Calculated properties

crystal	space group	system	theory	remark	formation energy [eV per atom]
TiAg2F8	P-3m1	-	r2SCAN	-	-2.31
Mg3Zn2Cd4Se9	Cm	-	r2SCAN	-	-1.01
Pb3ZnZr5	P63/mcm, no. 193	-	r2SCAN	-	-0.45
InGa2N2As	Imm2	-	PET-OMat-S (machine-learned potential)	-	-0.09
Be2CuGaSe4	I-42m, no. 121	-	HSE06	-	-0.76
BPt2Rh	Pmmn, no. 59	-	r2SCAN+SOC	doubtful: it includes the strain energy of another functional's geometry	-0.19
PtS6Ta2	C2/m, no. 12	freestanding sheet, 1 monolayer	r2SCAN+D3(BJ)	-	-0.98
MnRu3V2	P4/mmm, no. 123	-	MACE-MPA-0 (machine-learned potential)	not the ground state	-0.20
W8Ru	I4/mmm	-	PBEsol	-	0.09
C2SiTi2V2	C2/m, no. 12	-	SG4	doubtful: it includes the strain energy of another functional's geometry	-0.52
Nb3RuZr	R3m, no. 160	-	r2SCAN	-	-0.15
CoIr2Mo	I4/mmm, no. 139	-	r2SCAN+rVV10	doubtful: it includes the strain energy of another functional's geometry	-0.20